Simulation summary

We ran B3LYP-D4/C-PCM with no outer waters on [Cd(C2H5O7P2)(H2O)4]⁻ dissolved in water (octahedral, singlet, ligand bound by 2 phosphoryl O, protonated at alcohol O and phosphoryl O; ligand, in any protonation state: 1-hydroxyethane-1,1-diphosphonate) and found that its shortest bond length from Cd to the ligand's phosphoryl O is 2.256 Å, its longest bond length from Cd to the ligand's phosphoryl O is 2.318 Å, its shortest Cd–O(aqua) bond length is 2.349 Å and its longest Cd–O(aqua) distance is 2.375 Å.
When [Cd(H2PO4)2(H2O)4]⁰(aq) (octahedral, singlet, ligand bound by 2 phosphoryl O, protonated at phosphoryl O ×4; ligand, in any protonation state: phosphate) is calculated with B3LYP-D4/C-PCM with no outer waters, the shortest bond length from Cd to the ligand's phosphoryl O is 2.293 Å, the longest bond length from Cd to the ligand's phosphoryl O is 2.345 Å, the shortest Cd–O(aqua) bond length is 2.333 Å and the longest Cd–O(aqua) distance is 2.390 Å.